Computed values

At the SevenNet-l3i5 (machine-learned potential) level, Hf₂FeIr₃ intermetallic [Cmmm, No. 65] (ε_[001] = -0.75%, uniaxial) shows an energy relative to the unstrained cell of 0.395 meV/atom and a uniaxial stress, positive in tension of -1.029 GPa.
At the PET-OMat-S (machine-learned potential) level, the zirconium tungsten titanium carbide Zr₂W₃TiC₆ [P4mm, No. 99] ((100) biaxial strain, ε∥ = +2%, ε⊥ = 0) shows an energy relative to the unstrained cell of 17.51 meV/atom and a mean in-plane stress, positive in tension of 12.01 GPa.
According to GFN1-xTB (tight binding), Cu₇Ag intermetallic [P-6m2, No. 187] (biaxially strained by -0.75% in the (10-10) plane) has an energy relative to the unstrained cell of 0.453 meV/atom and a mean in-plane stress, positive in tension of -0.692 GPa.
According to MACE-MPA-0 (machine-learned potential), the scandium aluminum nitride Sc₉Al₃N₂ [P-3m1, No. 164] (biaxially strained by +1.5% in the (0001) plane) has an energy relative to the unstrained cell of 5.130 meV/atom and a mean in-plane stress, positive in tension of 2.842 GPa.
According to r²SCAN, Hf₃ZrNi₄Ga₂Sb₂ [C2, No. 5] (ε_[001] = +2.4%, uniaxial) has an energy relative to the unstrained cell of 6.535 meV/atom and a uniaxial stress, positive in tension of 4.923 GPa.
According to GGA-PBEsol, CrCu₃ intermetallic [Pmmn, No. 59] ((001) biaxial strain, ε∥ = +2%, ε⊥ = 0) (remark: doubtful) has an energy relative to the unstrained cell of 8.759 meV/atom.
At the MACE-MPA-0 (machine-learned potential) level, MoPd4 [I4/m] (+3% biaxial strain in the (001) plane, other dimensions held) shows an energy relative to the unstrained cell of 31.13 meV/atom and a mean in-plane stress, positive in tension of 9.972 GPa.
According to PET-OMat-S+D3(BJ) (machine-learned potential), beta-gallium nitride (+1.6% strain along [110], no Poisson relaxation) has an energy relative to the unstrained cell of 3.178 meV/atom and a uniaxial stress, positive in tension of 5.415 GPa.
According to PET-OMAD-S (machine-learned potential), HfZrTi2Ni4Si4 [Cm] (+0.8% uniaxial strain along [100]) (remark: doubtful: it relaxed to a cell whose proportions differ from the given one's by over 8%) has an energy relative to the unstrained cell of 2.450 meV/atom and a uniaxial stress, positive in tension of 0.091 GPa.
According to SevenNet-0+D3(BJ) (machine-learned potential), Cd₃ZnS₃Te [P3m1, No. 156] (ε_[11-20] = +2%, uniaxial) has an energy relative to the unstrained cell of 0.170 meV/atom and a uniaxial stress, positive in tension of 0.408 GPa.
According to GGA-PBEsol, the barium tin oxide Ba₃Sn₂O₇ [Cmmm, No. 65] (biaxially strained by -2.4% in the (100) plane) has an energy relative to the unstrained cell of 8.610 meV/atom and a mean in-plane stress, positive in tension of -3.704 GPa.
According to SOGGA, Ga₄NP₂As [Cm, No. 8] (ε_[001] = -1.5%, uniaxial) has an energy relative to the unstrained cell of 1.779 meV/atom and a uniaxial stress, positive in tension of -2.083 GPa.